Calculated properties

Si-N cleavage reaction in the SiN_x wet etch by aqueous HF (model cluster Si(NH2)F2-NHSiH3), associative pathway, 3 additional explicit waters, etchant concentration 1 mol/L | LC-ωPBE-D3(BJ)/SMD//B3LYP-D4 (remark: this method missed its lab check; ωB97M-V's Si-N barriers are far below those from measured etch rates) | effective activation Gibbs energy at 25 °C (maximum rise above the lowest preceding minimum, reactants included) 42.0 kJ mol⁻¹ | log10 of the reaction rate per bond in 1/s from the Eyring equation at 25 °C with 1 M etchant 5.4
anatase polymorph of TiO2 with 1 O-site vacancy and substitution of 2 Ti by Al per 8 formula units, SQS, no configurational averaging, zero stress, space group: P-1 | DD-PBE0 on r2SCAN+rVV10 geometries (remark: not checked against measurements; the anatase cell is partly reconstructed) | calculated bandgap energy 4.48 eV
single Mo adatom on uncoated RuAl(110) | RPBE (remark: the same calculation in r2SCAN+rVV10 missed its lab check on barriers) | E_a for hopping along the fast-diffusion direction 1.288 eV
amorphous Al2O3/amorphous InGaZnO4 heterostructure, Ga atom (bonded to 3 O at 1.83 to 1.98 Å and 1 N at 1.89 Å; bonded to the added N; 3.9 Å into the amorphous InGaZnO4 from the interface) at an O vacancy with added N (charge -1; 2.5 Å into the amorphous InGaZnO4 from the interface) in a stack | PBEsol ΔSCF on HSE06 geometries (remark: atoms' shifts narrowly missed their lab check; one small model of the interface; includes a wider rearrangement of the stack) | Ga 2p binding energy shift relative to the average inside the defect-free amorphous InGaZnO4 -0.42 eV | gallium 2p chemical shift excluding final-state screening, referred to the average photoemission line inside the amorphous InGaZnO4 film without the defect -0.22 eV | core-hole relaxation contribution to the Ga 2p chemical shift vs. the defect-free a-InGaZnO4 interior average -0.20 eV
a-La2Si2O7, reaction Si-O + H2O → Si-OH + H-O of one molecule with one Si-O bond, single site chosen for a low-energy product: bond length 1.62 Å, Si under attack bound to 4 O, departing O bound to 1 Si and 2 La with angles of 100° and 145° to that bond | transition-state theory on r2SCAN+rVV10 (remark: not checked against measurements; a learned potential made the glass; other bonds change too; includes the molecule's move from another atom, where it may react more easily; a higher saddle may lie on the way; no tunnelling or back reaction) | common logarithm of the preexponential factor A in s⁻¹ (T = 25 °C, zero-point contribution included) 12.7 | common logarithm of the preexponential factor A in s⁻¹ (T = 400 °C, zero-point contribution included) 12.6 | common logarithm of the preexponential factor A in s⁻¹ (T = 900 °C, zero-point contribution included) 12.6
organosilica glass (SiCOH) with Si:CH3 = 3:1 (model composition Si30C10O55H30), one HF molecule | r2SCAN+rVV10 (remark: not checked against measurements; the glass is a bond-switching model) | solution energy at the most stable site (relative to the free gas, negative if bound, median of 5 cells) -0.55 eV | E_sol + ΔZPE (lowest-energy site, free-gas reference, negative if bound, median of 5 cells) -0.48 eV
α-cristobalite SiO2(101) with 4.9 single silanols per nm², reaction O-H* + SiH2(NHtBu)2 → O-SiH(NHtBu)2* + H2 (first ligand exchange), 1.63 nm² cell | r2SCAN+rVV10 | E_HOMO (slab, vs. vacuum, after reaction, any gas product removed) -5.87 eV | slab ε_LUMO referenced to the vacuum level (after the step, any evolved gas removed) -1.15 eV | outward dipole moment change Δμ per cell after the reaction step, relative to the surface before it, excluding any gas-phase product 0.40 e Å
(0001) surface of fluorinated α-Al2O3, 15.3 F atoms/nm², reaction Al(hfac)2* + F* + Hhfac(g) → Al(hfac)3* + HF(g) at a top Al atom (originally bonded to 3 O and 3 F), A = 1.37 nm² per surface cell | rev-vdW-DF2//r2SCAN+rVV10 (remark: not checked against measurements) | reaction energy for uptake of the ligand 0.25 eV
the transition state of the gas-phase reaction CoCp(CO)2 + Si(NH2)4 → Co(NH2)(CO)2 + Si(NH2)3(cyclo[CHCHCHCHCH]), triplet path; second reactant: a molecular model of an amino group; surface modeled: silicon nitride | ωB97X-D3(BJ) (remark: another of the model's groups binds in the highest saddle, which may lie too low) | interatomic distance R(Si-C) of the incipient bond 2.50 Å | Mayer bond index for the forming Si-C bond 0.39
a single Cu adatom on Ir(111) under 3% of biaxial tension | r2SCAN+rVV10 (remark: the program warned about an electronic state) | distance to the closest Ir atom at the energetically most favorable site 2.48 Å | vertical distance above the outermost atom of the clean surface, at the minimum-energy site 1.81 Å | net Bader charge at the lowest-energy adsorption site 0.27 e | absolute Hirshfeld spin moment of the adatom at its most stable site 0.00 μB | energy of the hcp hollow relative to the fcc hollow -0.003 eV
OSG (SiCOH) with a Si-CH2-Si to Si-O-Si ratio of 1:3 (Si32C16O48H32 cell), one He atom, guest in the most stable position of one cell, its centre 2.57 Å from the nearest atom of the empty glass, nearest guest–host pair He–H at 2.59 Å | rev-vdW-DF2 on r2SCAN+rVV10 geometries (remark: not checked against measurements; the glass is a bond-switching model) | energy of solution from the gas phase (negative if energetically favourable) -0.04 eV
gaseous TeCl(NEtMe), name: chloro(ethylmethylamido)tellurium | ωB97M-V without VV10//ωB97X-D3(BJ) (remark: not checked against measurements) | isotropic static electronic polarizability 15.1 Å³
N on O's site in amorphous InGaZnO4 of low density (5.24 g/cm³), at an O site originally bonded to Ga at 1.87 Å, In at 2.11 Å, In at 2.15 Å, Fermi level at the conduction band minimum, against ½N2 and ½O2 | HSE06 (relaxed in HSE06) (remark: a learned potential made the glass; not checked against measurements, and a related check on crystals missed; one site in one model) | formation energy in charge state +1 5.66 eV | formation energy in charge state 0 4.64 eV | formation energy in charge state -1 3.23 eV
amorphous HfO2 with 6.7 OH per nm², reaction O-H* + HfCp2Cl2 → O-Hf(C5H5)Cl2* + CpH (HfCp2Cl2 = dichlorobis(cyclopentadienyl)hafnium) at a full inhibitor layer of (dimethylamino)trimethylsilane (bound by SiMe3(NMe2) + H* → SiC3H9* + C2H7N; 2.5 per nm²), 1.19 nm² cell | rev-vdW-DF2//r2SCAN+rVV10 (remark: not checked against measurements; from a constrained structure, not a true saddle; one patch of a glass that a learned potential made) | E_TS relative to the separated reactants 2.20 eV | activation energy from the adsorbed state 2.86 eV | shift of the transition-state energy by the inhibitor, inhibited less uninhibited surface, each at its best site 2.62 eV
a-In–Ga–Zn–O with cation ratio In:Ga:Zn = 3:1:1, O atom (bonded to 3 In and 1 Zn; 2.69 Å from the defect) at an O vacancy (charge +2; the missing O was bonded to 3 In and 1 Ga; nearest metals Ga at 2.1 Å, In at 2.5 Å, In at 2.5 Å, In at 2.7 Å and In at 3.3 Å) | DFT (r2SCAN) (remark: such values missed their lab check; a learned potential made the glass) | nuclear quadrupole coupling constant C_Q of ¹⁷O -3.42 MHz | asymmetry parameter of the nuclear quadrupole interaction 0.74
amorphous HfF4, reaction HfI3* + F* + HI(g) → HfI4* + HF(g) at a top Hf atom (originally bonded to 6 F), A = 1.39 nm² per surface cell | rev-vdW-DF2//r2SCAN+rVV10 (remark: not checked against measurements; a state may be metastable; one site of one small amorphous model) | reaction energy for uptake of the ligand 1.02 eV
cubic scandium(III) oxide (Ia-3), vacancy–vacancy defect pair (V_{O}–V_{O}), charge-state-specific ground-state geometry | DD-r2SCAN (remark: not checked against measurements) | transition level ε(+1/0) measured from the VBM 5.02 eV | linear pressure coefficient of ε(+1/0) − E_VBM -4 meV/GPa | shift per unit pressure of the (+1/0) trap depth measured from the conduction band edge, E_C − E_T 12 meV/GPa
Pt2B (P6_3/mmc), structure optimized with r2SCAN | r2SCAN with spin–orbit coupling (remark: the lattice has imaginary phonons at 295 K in one or more functionals) | v_F (Fermi-surface average) 5.41 ×10⁵ m/s
SiH2Br(ads) → SiHBr(ads) + H(ads) on Si-terminated tetragonal WSi2(112) | harmonic transition-state theory on r2SCAN+rVV10//rev-vdW-DF2 (remark: the same calculation in rev-vdW-DF2 missed its lab check on barriers; the surface itself rearranges) | log10 k_fwd (s⁻¹) at 200 °C 6.4 | log10 k_fwd (s⁻¹) at 300 °C 7.4 | log10 k_fwd (s⁻¹) at 400 °C 8.1 | lg(k_rev/s⁻¹) at 300 °C, site-normalised, unit coverages 3.1
Lu3Pd2Ga9 (Immm), r2SCAN-optimized geometry with lattice parameters a < b < c | DFT (PBEsol) | v_F (Fermi-surface average) 5.99 ×10⁵ m/s
gas-phase reaction LaCp3 + HF → LaCp2F + CpH | CCSD(T)//PBE0-D3(BJ) (remark: not checked against measurements) | 298 K reaction enthalpy 0.4 kJ mol⁻¹
hydroxylated bixbyite In2O3(111) surface with 3.4 bridging OH groups per nm², C atom (in C6H6N; bonded to N and 2 C) of the adsorbed product of the step OH* + aniline → NHPh* + H2O, coverage = 0.56/nm2 | HSE06 ΔSCF on r2SCAN+rVV10 geometries (remark: not checked against measurements; the product may have lower forms) | shift in carbon 1s binding energy from that of carbon bonded to nitrogen and 2 carbon atoms in aniline vapour -1.26 eV
aluminium nitride, Si-for-N substitution (Si_{N}), atoms exchanged with reservoirs of the pure elements | hybrid DFT (HSE06) (remark: not checked against measurements) | defect formation energy at mid-gap 8.94 eV | most stable charge state with the Fermi level at midgap 0.00 e | defect formation energy ΔH_D,q (q = +2, E_F = E_V) 4.93 eV | defect formation energy ΔH_D,q (q = +1, E_F = E_V) 6.68 eV | defect formation energy ΔH_D,q (q = 0, E_F = E_V) 8.94 eV | defect formation energy ΔH_D,q (q = -1, E_F = E_V) 11.84 eV
non-crystalline In-Ga oxide of metal composition In:Ga = 1:1, Ga atom (with a share of the trapped electrons; neighbours O at 1.88, 1.90 and 1.96 Å; nearest metal Ga at 2.43 Å; 3.1 Å from the defect) at interstitial H (charge -1; as a hydroxyl; nearest metals Ga at 2.4 Å, In at 2.6 Å, Ga at 2.9 Å, Ga at 3.0 Å and Ga at 3.1 Å) | r2SCAN ΔSCF (remark: not checked against measurements; a learned potential made the glass; metals trap two of the electrons, and in HSE06 such forms are almost never as stable as charge +1; includes a lasting rearrangement of the glass; without the cell's charged background, about 0.2 eV higher per unit of positive charge) | ΔBE(Ga 2p) relative to the Ga mean in the defect-free film -0.40 eV
gallium(III) arsenide, vanadium-for-Ga substitution, charge state 0, 2 unpaired spins, defect concentration 1e20 cm⁻³ | HSE06 (partly with r2SCAN force constants) + T-matrix and Boltzmann transport (remark: the same calculation in r2SCAN missed its lab check; leaves out scattering by the defect's spin or reorientation; from a small supercell, whose images affect the defect strongly) | mean phonon relaxation rate due to defect scattering at 0.5 THz 0.023 ns⁻¹ | mean phonon relaxation rate due to defect scattering at 1 THz 0.45 ns⁻¹ | mean phonon relaxation rate due to defect scattering at 1.5 THz 3.3 ns⁻¹ | mean phonon relaxation rate due to defect scattering at 2 THz 18 ns⁻¹ | mean phonon relaxation rate due to defect scattering at 3 THz 16 ns⁻¹ | mean phonon relaxation rate due to defect scattering at 4 THz 2.2 ns⁻¹
cubic boron monoarsenide, Li interstitial (Li_{i}), +1 charge state, 1 × 10²⁰ defects per cm³, excluding phonon scattering by free carriers | HSE06 (partly with r2SCAN force constants) + T-matrix and Boltzmann transport (remark: the same calculation in r2SCAN missed its lab check on dopants that give free carriers) | ⟨τ_ph-def⁻¹⟩ at 1.5 THz (IFC perturbation only) 0.026 ns⁻¹ | ⟨τ_ph-def⁻¹⟩ at 2 THz (IFC perturbation only) 0.090 ns⁻¹ | ⟨τ_ph-def⁻¹⟩ at 3 THz (IFC perturbation only) 0.61 ns⁻¹ | ⟨τ_ph-def⁻¹⟩ at 4 THz (IFC perturbation only) 4.0 ns⁻¹ | ⟨τ_ph-def⁻¹⟩ at 6 THz (IFC perturbation only) 32 ns⁻¹ | ⟨τ_ph-def⁻¹⟩ at 8 THz (IFC perturbation only) 28 ns⁻¹
[Ga(H2O)6]³⁺ + C2F3O2⁻ ⇌ [Ga(C2F3O2)(H2O)5]²⁺ + H2O in water, ligand, in any protonation state: trifluoroacetate | LC-ωPBE-D3(BJ)/SMD//B3LYP-D4 with no outer waters (remark: the same calculation in ωB97M-V/SMD missed its lab check; the method's mean absolute error on like measurements is 8.8 log units) | log₁₀ K_bind (25 °C) 6.1
free-standing ZrO2 slab (parent phase: tetragonal P42/nmc, orientation: (112), cation layers: 8), indices for (a, b, c) = (3.6, 3.6, 5.2) Å, substitutional NH on O sites, 1 per 37 Å² on each side | r2SCAN on r2SCAN+rVV10 geometries (remark: not checked against measurements) | bulk energy difference ΔE, parent phase minus monoclinic (P21/c) phase 79.8 meV per cation
reaction CHF2(g) + e⁻ → CF2⁺(g) + H(g) + 2e⁻ | PBE0-D3(BJ)//ωB97X-D3(BJ) (remark: not checked against measurements) | thermodynamic threshold (T = 0 K) 14.02 eV
a-In–Ga–Zn–O with cation ratio In:Ga:Zn = 4:2:3, In atom (bonded to 5 O; 3.74 Å from the defect) at an O vacancy holding two H (charge 0; as two H on metals; the missing O was bonded to 3 In; nearest metals In at 1.9 Å, In at 2.2 Å, In at 2.3 Å, Zn at 2.9 Å and Zn at 3.2 Å) | LAK on r2SCAN geometries (remark: such values missed their lab check, which had only other elements; a learned potential made the glass) | nuclear quadrupole interaction constant C_Q(¹¹⁵In) 323 MHz
Ga2O3 bulk phase (C2/m), etch reaction 1/2 Ga2O3(s) + 3 CF3COOH(g) → Ga(CF3COO)3(g) + 1.5 H2O(g) | rev-vdW-DF2//r2SCAN+rVV10 (remark: only r2SCAN+rVV10 has a lab check's verdict) | overall energy of reaction per atom etched 0.55 eV
initially bare MgO(100), after adsorbing 17.0 HF per nm², 1.41 nm² cell | rev-vdW-DF2//r2SCAN+rVV10 (remark: a rebuilt layer, which a real surface needn't reach) | ΔV_vac relative to the unmodified surface, referenced to the bulk-like potential in the slab interior 2.15 eV